DFT results

compound	system	method	remark	result
ferroelectric Pca2_1 Hf0.5Zr0.5O2(001) film sandwiched between Mo(110) electrodes under short-circuit conditions	8-cation-layer monodomain film, cation-ordered, sharp interfaces, bcc Mo electrodes strained to the film lattice, 1/2 excess N per terminal cation at the top interface, P referenced to cubic fluorite and directed toward the top electrode	r2SCAN+rVV10	not checked against measurements	out-of-plane zero-field polarization of the structure in the film's middle (counted from cubic fluorite) 55.3 μC/cm²; electric displacement field in the film's middle 55.1 μC/cm²; out-of-plane strain in the film's middle (relative to the bulk at the same in-plane lattice) -0.1 %; mean out-of-plane polar cation-anion offset in the bulk 0.29 Å
ferroelectric Pca2_1 Hf0.5Zr0.5O2(001) film sandwiched between W(110) electrodes under short-circuit conditions	8 cation planes thick, ordered alloy, bcc W strained to fit the film, abrupt single-domain model, polarization counted from cubic fluorite, with W in place of all the outermost cations and 1 O added for each outermost cation at its top interface, polarized away from the top interface	r2SCAN+rVV10	not checked against measurements; the film became distorted at an interface	out-of-plane zero-field polarization of the structure in the film's middle (counted from cubic fluorite) 51.0 μC/cm²; electric displacement field in the film's middle 50.3 μC/cm²; out-of-plane strain in the film's middle (relative to the bulk at the same in-plane lattice) -0.1 %; mean out-of-plane polar cation-anion offset in the bulk 0.29 Å
ferroelectric Pca2_1 Hf0.5Zr0.5O2(111) film sandwiched between Ru(0001) electrodes under short-circuit conditions	6 cation planes thick, ordered alloy, hcp Ru strained to fit the film, abrupt single-domain model, polarization counted from cubic fluorite, with Y in place of all the outermost cations and 1/2 O removed for each outermost cation at its top interface, polarized away from the top interface	r2SCAN+rVV10	not checked against measurements	out-of-plane zero-field polarization of the structure in the film's middle (counted from cubic fluorite) 26.8 μC/cm²; electric displacement field in the film's middle 25.1 μC/cm²; out-of-plane strain in the film's middle (relative to the bulk at the same in-plane lattice) 0.0 %; mean out-of-plane polar cation-anion offset in the bulk 0.17 Å
tetragonal PbTiO3(001) thin film (space group P4mm) with platinum (001) top and bottom electrodes shorted together	17 cation planes thick, ending in TiO2, fcc Pt strained to fit the film, abrupt single-domain model, with Hf in place of all the outermost cations at its top interface, polarized toward the top interface	r2SCAN+rVV10	not checked against measurements	out-of-plane zero-field polarization of the structure in the film's middle 99.9 μC/cm²; electric displacement field in the film's middle 101.0 μC/cm²; out-of-plane strain in the film's middle (relative to the bulk at the same in-plane lattice) 1.4 %; mean out-of-plane polar cation-anion offset in the bulk 0.41 Å